DFT results

Task: estimate the rSCAN result for rock-salt carborundum (Fm-3m) (remark: doubtful: it includes the strain energy of another functional's geometry).
Answer: ΔE relative to R3m 822.8 meV per atom